First-principles data

Within DFT-r2SCAN, the (10-11) surface of BaGeSi3O9 (P-6c2) (remark: perhaps lowered by a distortion) is found to have a surface energy γ of 1.48 J/m².
Within Boltzmann equation in r2SCAN+rVV10, In5TlS7 (P21/m, monoclinic) is found to have a Wigner coherence term as a fraction of the total lattice thermal conductivity at room temperature (r2SCAN, Boltzmann transport) of 28.59 %, a κL,max/κL,min at room temperature (r2SCAN, BTE) of 2.44, a smallest eigenvalue of the κL tensor at room temperature (r2SCAN-BTE) of 0.58 W/mK, an average phonon broadening relative to mode frequency at room temperature from the BTE with the r2SCAN functional of 4.34 % and an orientation-averaged phonon thermal conductivity at room temperature from r²SCAN Boltzmann transport calculations of 0.90 W/mK.
Mo2Gd2O7 (I41/a, tetragonal) was studied in r2SCAN+U (remark: without LO-TO splitting), where its highest Γ-point phonon frequency equals 725 1/cm.
TlZr3N (Cmcm, orthorhombic) was studied in Eliashberg theory (on r2SCAN's linear response, with PBEsol's spin-orbit correction), where its product λ⟨ω²⟩ of EPC constant and mean square phonon frequency in r2SCAN, with any SOC correction equals 230 meV² and its α²F-weighted log-average phonon energy from r2SCAN, including any correction for SOC equals 17.1 meV.
Bi4GeTe7 (P-3m1, trigonal) was studied in DFT-r2SCAN, where its high-frequency relative permittivity equals 27.22.
Within G0W0@r2SCAN, with spin-orbit coupling where it matters, at 300 K, zinc-blende GaN is found to have a p-type DOS effective mass md* at the G₀W₀ level of 2.33 mₑ.
Cr5SiB2 (I4/mcm, tetragonal) was studied in DFT-r2SCAN, where its photon-energy span of the hyperbolic band equals 0.00 eV, its chroma equals 1, its color coordinate L* equals 77, its a* equals 1, its CIE b* equals 0.0 and its lowest principal plasma energy equals 1.37 eV.
Within a fit to the RPA's screening (on r2SCAN's bands), ScBiCa2O6 (P21/c, monoclinic) is found to have an inverse screening length of 1.40 Å⁻¹.